r2SCAN+rVV10 gives a Ge atom (bonded to 4 H) of intact adsorbed GeH4 on bare monoclinic HfO2(001) (coverage 0.95 per nm²) (remark: the surface is metastable, as it has a lower form; at best metastable, as a reacted form is lower) a min. Ge-H bond distance of 1.51 angstrom, a length of the longest germanium–hydrogen bond of 1.56 angstrom and a height above the topmost non-hydrogen atom of the adsorbate-free surface of 2.1 angstrom.